Within harmonic transition-state theory on rev-vdW-DF2, the reaction MoOCl3* → MoOCl2* + Cl* on Mo(110) precovered with 10.7 H per nm² (1.12 nm² cell) (remark: this method missed its lab check on clean surfaces' barriers; the barrier may be too low, as DFT didn't follow the whole path; may be too fast, as any rise to the separated fragments isn't counted) is found to have a log10 of the reactive sticking coefficient at 300 °C, neglecting site blocking by the layer of 0.0.
MoF$_6$* → MoF$_5$* + F* on Mo-precovered, Si-terminated tetragonal MoSi$_2$(112) (19.4 Mo/nm²) (lateral cell area: 1.24 nm²) was studied in harmonic transition-state theory on RPBE//rev-vdW-DF2 (remark: may be too fast, as any rise to the separated fragments isn't counted; further bonds break past the saddle), where its log10 of the reactive sticking probability at 300 °C equals 0.0.
CH$_3$CH$_2$I(a) → C$_2$H$_5$(a) + I(a) on Ru(0001) precovered with 1.3 2,3-dimethylbutadiene/nm² (1.59 nm² cell, dmbd: 2,3-dimethylbutadiene) was studied in harmonic transition-state theory on r2SCAN+rVV10//rev-vdW-DF2 (remark: the same calculation in rev-vdW-DF2 missed its lab check on clean surfaces' barriers; any barrier to entering the layer is left out; further bonds break past the saddle), where its log10 of the reactive sticking coefficient at 300 °C, neglecting site blocking by the layer equals 0.0.
Within harmonic transition-state theory on r2SCAN+rVV10//rev-vdW-DF2, the Ir(111) surface step CH$_3$CH$_2$OH(a) → CH$_3$CH$_2$O(a) + H(a) (1.9 MeCp/nm² preadsorbed) (lateral cell area: 1.61 nm²) (remark: the same calculation in rev-vdW-DF2 missed its lab check on clean surfaces' barriers; any barrier to entering the layer is left out) is found to have a log10 of the reactive sticking coefficient at 300 °C, neglecting site blocking by the layer of -1.9.
Within harmonic transition-state theory on RPBE//rev-vdW-DF2, the reaction Rh(acac)(cod)* → Rh(cod)* + acac* on Rh(111) precovered with 15.9 Zn per nm² (1.57 nm² cell, acac: acetylacetonate, cod: 1,5-cyclooctadiene) (remark: may be too fast, as any rise to the separated fragments isn't counted) is found to have a log10 of the reactive sticking probability at 300 °C of -18.8.
the reaction Ni(iPr-dad)2* → Ni(CH3CH(CH3)NCHCHNC(CH3)CH3)(iPr-dad)* + H* on Ni/Si-terminated NiSi(111) precovered with 3.9 I per nm² (1.54 nm² cell, iPr-dad: 1,4-diisopropyl-1,4-diazabutadiene) was studied in harmonic transition-state theory on RPBE//rev-vdW-DF2 (remark: any barrier to entering the layer is left out; may be too fast, as any rise to the separated fragments isn't counted), where its log10 of the reactive sticking coefficient at 300 °C, neglecting site blocking by the layer equals -28.1.